Formula & Case & Theory & Remark & Result \\
\hline
Rh self-diffusion along the Σ11 (113)[1-10] symmetric tilt grain boundary in fcc Rh & - & PBEsol & the same calculation in r2SCAN missed its lab check & E_f(V_Rh) 1.76 eV; Rh self-interstitial formation energy 4.51 eV \\
Rh self-diffusion along the coincidence interface of Rh(111) with Si-terminated 3C-SiC(111) & surface cell ratio 4:3, misorientation 30°, ε1 = 0.7% and ε2 = 0.7% in SiC & r2SCAN & this method missed its lab check; an idealized interface; may depend on the cell's width & E_f(V_Rh) 1.43 eV \\